compound & space group & theory & result \\
\hline
CsBaScBr6 & P-31c & r2SCAN+rVV10 & occupied Br 4p band centre relative to the VBM -0.98 eV \\
CaZr$_4$Ru$_5$ & P4/mmm, tetragonal & DFT (r2SCAN) & absorption cross section per unit volume of a small sphere in water from 400 to 700 nm 11 μm²/μm³; absorption cross section per unit volume of a small sphere in water from 700 to 1350 nm 5.3 μm²/μm³ \\
La$_4$Pt$_3$Ag & Pmm2, orthorhombic & DFT (r2SCAN) & interband ε$_2$ averaged over 800–2500 nm 21 \\
NiPt$_9$Al$_2$ & P4/mmm, tetragonal & DFT (r2SCAN) & local magnetic moment on Ni 1.08 μB \\
Hg$_2$Tl$_2$Se & R$\bar{3}$m, rhombohedral & r2SCAN+rVV10 & ΔH$_f$ -0.22 eV/atom \\
CsRbNaBP$_2$ & C2/m, monoclinic & r2SCAN+rVV10 & ΔH$_f$ -0.54 eV/atom \\
CsZnRhF$_6$ & Imma, orthorhombic & DFT (r2SCAN) & cesium 5p occupation number per atom 6.0; occupied Cs 5p band centre relative to the VBM -6.84 eV; zinc 3d occupation number per atom 9.9; occupied Zn 3d band centre relative to the VBM -4.06 eV; rhodium 4d occupation number per atom 7.1; occupied Rh 4d band centre relative to the VBM -1.92 eV \\
Fe$_2$PdPt & Cmmm, orthorhombic & DFT (r2SCAN) & elastic stiffness C11 349 GPa; elastic stiffness C12 154 GPa; elastic stiffness C13 88.9 GPa; elastic stiffness C22 296 GPa; elastic stiffness C23 154 GPa; elastic stiffness C33 354 GPa \\